formula & case & method & remark & result \\
\hline
product complex for the gas-phase protonolysis reaction PtF$_6$ + HCl → PtClF$_5$ + HF & triplet & ωB97X-D3(BJ) & - & d(Pt–F) for the bond broken by the reaction 3.32 angstrom; Mayer bond order of the reaction's scissile Pt–F bond 0.04; d(H–Cl) for the bond broken by the reaction 2.56 angstrom; Mayer bond order of the reaction's scissile H–Cl bond 0.00; d(Pt–Cl) for the bond formed by the reaction 2.34 angstrom; Mayer bond order (MBO) of the Pt–Cl bond created during the reaction 0.60 \\
initial complex formed between PtF$_5$I and HI in the gas phase before protolytic cleavage to PtF$_4$I$_2$ and HF & triplet & ωB97X-D3(BJ) & - & d(Pt–F) for the bond broken by the reaction 2.00 angstrom; Mayer bond order of the reaction's scissile Pt–F bond 0.44; d(H–I) for the bond broken by the reaction 1.62 angstrom; Mayer bond order of the reaction's scissile H–I bond 0.96; d(Pt–I) for the bond formed by the reaction 3.45 angstrom; Mayer bond order (MBO) of the Pt–I bond created during the reaction 0.00 \\
the gas-phase protolysis Pt(CH3O)F5 + CH3OH → Pt(CH3O)2F4 + HF & - & ωB97X-D3(BJ) & a species has a lower, rearranged form & r(Pt–F) of the reacting bond in the first reactant 1.86 angstrom; Mayer bond order of the reacting Pt-F bond in the first reactant 0.87; Hirshfeld partial charge on the Pt atom of the first reactant 0.91 e \\